First-principles data

crystal; symmetry; case; functional; remark; result
FeNiPt; P3m1, #156; Co-for-Fe substitution, 25% Co-doped, under -1% (0001) epitaxial strain; DFT-PBEsol; -; "density of states within about 0.4 eV of the Fermi energy 0.948 states/eV per atom; spin polarisation in the vicinity of the Fermi level -59.86 %; net spin magnetic moment per cell 14.23 μ_B; maximum local spin moment 2.885 μ_B"
NbO4Ti; P-42_1m, #113; neutral Ti antisite on the Nb site, 24-atom host supercell; DFT (r2SCAN); doubtful; "density of states within about 0.4 eV of the Fermi energy 0.350 states/eV per atom; spin polarisation in the vicinity of the Fermi level 65.68 %"